r²SCAN gives Al$_2$GaP$_2$Sb [I$\bar{4}$m2] (remark: doubtful) a hole mass (harmonic mean over directions) of 0.251 m_e.